Calculated properties

With r²SCAN, we obtain for rhombohedral NaGaO₂ in R-3m (+2% biaxial strain in the (0001) plane) a minimum optical phonon frequency ω_min at the Γ point (imaginary modes negative) of 170.8 cm-1, a mean clamped-ion dielectric constant of 3.370, a direction-averaged n(0) of 1.836 and a double refraction (n_e − n_o) of -0.200.